When a Mg–N defect pair (MgSi–NO) in quartz (silicon dioxide) in P3$_{2}$21 (charge 0, spin 1/2, about C1 symmetry, nucleus: Mg with 3 O at 1.84 to 2.30 Å and 1 N at 2.10 Å, part of the defect, 2.1 Å from the atom with the most spin) is calculated with HSE06 hybrid DFT, the ²⁵Mg quadrupolar coupling constant C$_{Q}$ is -21.4 MHz, the η is 0.20, the Voronoi atomic spin population ρ is 0.000 electrons, the spin-up minus spin-down s occupation in the atom's PAW sphere is -0.001 electrons and the net p-electron spin within the atom's projector augmented-wave sphere is -0.001 electrons.
We ran r²SCAN on HSE06 geometries on Mg on Al's site next to interstitial H in α-Al2O3 in R-3c (charge +2, spin 1, about C1 symmetry, nucleus: Mg with 6 O at 1.89 to 2.18 Å, part of the defect, 3.32 Å from the atom with the most spin) and found that its ²⁵Mg quadrupolar coupling constant C$_{Q}$ is 12.0 MHz and its Voronoi atomic spin population ρ is -0.001 electrons.
We ran DD-PBE0 on HSE06 geometries on a F–Mg defect pair (FO–MgIn) in bixbyite indium sesquioxide (charge +1, spin 1/2, on the In site with 6 O at a mean 2.18 Å, about C1 symmetry, nucleus: Mg with 5 O at 2.07 to 2.22 Å and 1 F at 2.14 Å, part of the defect, 2.22 Å from the atom with the most spin) and found that its ²⁵Mg quadrupolar coupling constant C$_{Q}$ is 6.96 MHz and its Voronoi atomic spin population ρ is -0.004 electrons.
We ran PBEsol on HSE06 geometries on substitutional Mg on the Ga site (MgGa) in wurtzite gallium(III) nitride (charge 0, spin 1/2, about C1 symmetry, nucleus: Mg with 4 N at 2.03 to 2.05 Å, part of the defect, 2.05 Å from the atom with the most spin) (remark: may not be the lowest state of this charge; the cell is far too small for this state; not a gapped ground state in this method) and found that its ²⁵Mg quadrupolar coupling constant C$_{Q}$ is -0.97 MHz and its Voronoi atomic spin population ρ is 0.002 electrons.
We ran r²SCAN on HSE06 geometries on Mg on Si's site next to a vacancy of C in 4H-SiC in P63mc (4H polytype, charge +1, spin 1/2, on the hexagonal site of Si and the quasi-cubic site of C, about C1 symmetry, nucleus: Mg with 3 C at 2.08 to 2.21 Å, part of the defect, 2.21 Å from the atom with the most spin) and found that its ²⁵Mg quadrupolar coupling constant C$_{Q}$ is -17.8 MHz and its Voronoi atomic spin population ρ is 0.053 electrons.
When Mg on Si's site next to a vacancy of N in β-Si3N4 in P63/m (charge -2, spin 1/2, on the N site with 3 Si at a mean 1.73 Å, about Cs symmetry, nucleus: Mg with 3 N at 1.99 to 2.00 Å, part of the defect, 2.72 Å from the atom with the most spin) is calculated with PBEsol on HSE06 geometries, the ²⁵Mg quadrupolar coupling constant C$_{Q}$ is 3.39 MHz and the Voronoi atomic spin population ρ is 0.079 electrons.
We ran DD-PBE0 on HSE06 geometries on substitutional C on the O site (CO) in magnesia (MgO) in Fm$\bar{3}$m (charge +1, spin 3/2, about Oh symmetry, nucleus: Mg with 5 O at 1.98 to 2.10 Å and 1 C at 2.25 Å, 2.25 Å from the atom with the most spin, mean of 6 alike) and found that its ²⁵Mg quadrupolar coupling constant C$_{Q}$ is 0.95 MHz and its Voronoi atomic spin population ρ is 0.045 electrons.
We ran HSE06 hybrid DFT on a Mg–vacancy defect pair (MgZn–VZn) in wurtzite zinc(II) oxide (charge +1, spin 3/2, about Cs symmetry, nucleus: Mg with 4 O at 1.92 to 1.98 Å, part of the defect, 4.74 Å from the atom with the most spin) and found that its ²⁵Mg quadrupolar coupling constant C$_{Q}$ is -4.50 MHz, its η is 0.43 and its Voronoi atomic spin population ρ is -0.002 electrons.